Calculated properties

Calculations on a C atom (in C2H5; bonded to 2 H and C, and to Al of the surface) of reacted AlEt3 (split into C4H10Al (on Al and N) and C2H5 (on Al)) on clean AlN(10-10) slab (adsorbate coverage of 1.08 per nm²) with r2SCAN ΔSCF on r2SCAN+rVV10 geometries (remark: not checked against measurements; other products may be lower) yield a C 1s binding energy shift relative to C bonded to 2 H, C and Al in gas-phase triethylaluminum of -1.12 eV, a C 1s ΔBE (initial state) relative to C bonded to Al, C and 2 H in gaseous AlEt3 of 0.18 eV and a final-state (screening) contribution to the C 1s core-level shift relative to C bonded to 2 H, C and Al in gaseous AlEt3 of -1.30 eV.

Calculations on the reaction Si-O + H2 → Si-H + H-O of one molecule with one Si-O bond in densified form of amorphous SiO2 (one site picked for a low TS, d(Si–O) = 1.65 Å, CN(attacked Si) = 4 O, CN(leaving O) = 2 Si, θ(Si–O–Si) = 124°, pre-reactive complex) with r2SCAN+rVV10 (remark: the glass is a bond-switching model) yield a Bader charge on Si at the site of attack of 3.25 e, a net Bader charge on the departing O of -1.63 e, a Bader charge of the molecule's attacking hydrogen of 0.01 e and a QTAIM charge of the transferred H atom of 0.00 e.

With HSE06, we obtain for a defect pair of a F-for-O substitution and an Y-for-Zr substitution in monoclinic zirconia (P21/c, no. 14) (charge +1, spin 1/2, on the O site with 3 Zr at a mean 2.09 Å, about C1 symmetry, nucleus: Zr with 7 O at 2.06 to 2.27 Å, 4.3 Å from the atom with the most spin) (remark: the isotropic part is numerically unsure by about 3 MHz; the isotropic part lacks core polarization) an isotropic hyperfine parameter a for zirconium-91 of -1.50 MHz.

With PBEsol on r2SCAN geometries, we obtain for Au diffusion via vacancies in vanadium nitride (VN) (P-6m2, no. 187) (on the V sublattice, in a pair with one V vacancy) (remark: the same calculation in r2SCAN missed its lab check; a structure wasn't relaxed in its final electronic state) an activation energy for diffusion with a frozen-in vacancy concentration of 2.48 eV.

Calculations on the gas-phase protolysis Al(C2H5)2Cl + HCl → Al(C2H5)Cl2 + C2H6 with transition-state theory with Eckart tunneling on PW6B95-D3(BJ)//ωB97X-D3(BJ) (remark: the same calculation in ωB97M-V missed its lab check on rates) yield a log₁₀ of the second-order rate constant (cm³ molecule⁻¹ s⁻¹) in the infinite-pressure limit at 100 °C of -13.6, a log₁₀ of the second-order rate constant (cm³ molecule⁻¹ s⁻¹) in the infinite-pressure limit at 200 °C of -13.5, a log₁₀ of the second-order rate constant (cm³ molecule⁻¹ s⁻¹) in the infinite-pressure limit at 300 °C of -13.4 and a log₁₀ of the second-order rate constant (cm³ molecule⁻¹ s⁻¹) in the infinite-pressure limit at 400 °C of -13.3.

With r2SCAN, we obtain for MgZnO2 (Pmc21) with H on 6.25% of the O sites (2.6×10²¹ cm⁻³) (ordered alloy, periodic array of neutral dopants, site beside 2 Mg and 2 Zn, at the undoped r2SCAN lattice, site symmetry m, no spin-orbit coupling) (remark: not checked against measurements; another form is close in energy, and other methods may prefer it) a height of the Fermi level above the conduction band bottom in the undoped crystal with the same free-electron density and a uniform neutralising background of 1.576 eV.

With r2SCAN+rVV10//rev-vdW-DF2, we obtain for the Ti(CH3C(CH3)O) surface species on Ti5Si3(0001) whose outermost layer consists of Si and Ti atoms (remark: the same calculation in rev-vdW-DF2 missed its lab check; run without spin, with rev-vdW-DF2's change with spin added) a ΔE_form (ref. Ti(s), CH4(g), H2O(g), H2(g)) of 0.27 eV.

Calculations on a Cl atom (bonded to 3 Pt of the surface; one of 2 alike) of the adsorbed product of the step WCl4* → WCl3* + Cl* (earlier: WCl5 dissociates at its bond to Cl) on Pt(111) (clean surface) (adsorbate coverage of 0.94 per nm²) with PBEsol ΔSCF on r2SCAN+rVV10 geometries (remark: its lab check passed, but had no case like this; the program warned about the relaxation's electronic state; the product may have lower forms) yield a Cl 2p3/2 core-level binding energy relative to E_F (calibrated against one experimental peak) of 198.45 eV.

With PBE0-D3(BJ)//ωB97X-D3(BJ), we obtain for the gas-phase formation of In(CH3)(NH2)2 and CH4 from In(CH3)2(NH2) and NH3 by protonolysis an enthalpy of reaction at 298 K of -28.9 kJ/mol.

With HISS, we obtain for the Sn–vacancy pair in cubic diamond (carbon) (spin state with total moment 1 μB for defect charge +1 and 2 μB for defect charge 0) (remark: such barriers missed their lab check, and real ones can be far lower) a hole capture barrier from Marcus theory (initial charge state 0) of 1.95 eV.

With r2SCAN+rVV10, we obtain for the etch step *Cu + *OH + HCl(g) → *Cu-Cl + H2O(g) (HCl turning OH into H2O; once the site has reacted with 1 HCl) on unpassivated Cu2O(111) surface (in-plane cell area of 1.24 nm²) (remark: other bonds change too; the surface is metastable, as it has a lower form) a ZPE correction to the reactant adsorption energy of 0.02 eV and a ZPE correction to the reaction energy (separated reactants → separated products) of 0.02 eV.

With r2SCAN, we obtain for an O atom (of a hydroxyl; neighbours Ga at 1.97 Å (which has 4 O), Ga at 2.04 Å (4 O), Zn at 2.09 Å (4 O); H at 1.002 Å; 1.0 Å from the defect) at interstitial H (charge -1; as a hydroxyl; nearest metals Ga at 2.3 Å, Zn at 2.6 Å, Ga at 2.6 Å, In at 2.8 Å and Zn at 2.9 Å) in amorphous In-Ga-Zn oxide (In:Ga:Zn = 1:4:1) (remark: not checked against measurements; a learned potential made the glass; metals trap two of the electrons, and in HSE06 such forms are almost never as stable as charge +1; includes a lasting rearrangement of the glass; without the cell's charged background, about 0.2 eV higher per unit of positive charge; with the core hole its sign may differ) an O 1s binding energy shift in the initial-state approximation, relative to the O mean in the pristine film of 1.63 eV and a ΔE_B(O 1s, initial state) with respect to the same site in the defect-free cell of 1.16 eV.